Calculated properties

## PtGe4 (Ccce)
PBEsol results
mass per unit volume: 9.193 g/cc
mean distance to the closest neighbouring atom: 2.577 Å
lattice parameter a: 5.882 Å
lattice parameter b: 10.16 Å
lattice constant c: 5.868 Å
mean distance between the germanium site and the 4 closest atoms: 2.608 Å

## ordered In0.5Ga0.5Se (P6_3mc)
PBE+D3(BJ) results
atomic volume: 26.9 A^3/atom